Calculated properties

ordered Hg0.8Zn0.2S (R3m), (11-20) facet, 8.3 Å slab by HSE06+D4 → ionization potential 6.29 eV
ordered Hf0.5Zr0.5SiSe0.5S0.5 (Imm2) by r2SCAN → formation energy -1.22 eV/atom
cubic diamond (C), (111) facet, H-terminated 18.5 Å slab by PBEsol → distance between the film's outermost nuclei other than H 16.90 Å, shortest distance between two atoms other than H 1.531 Å
LaIrSi3 (I4mm), (100) facet, 8.5 Å slab by PBEsol → density of states within about 0.2 eV of the Fermi level 0.479 states/eV per atom